DFT results

Crystal  Symmetry  System  Method  Remark  Formation energy from the elements [eV atom⁻¹]
Ga2SnI6  R3  sheet, 1 layer  DFT (LDA)  doubtful: it includes the strain energy of another functional's geometry  -0.75
YLuBi2O8  C2  -  DFT-HSE06  -  -2.00
MoS<sub>8</sub>SrW<sub>5</sub>  P1  -  DFT-PBEsol  -  -0.82
CaNiSrZn  R3m  -  DFT-HSE06  doubtful: it includes the strain energy of another functional's geometry  -0.14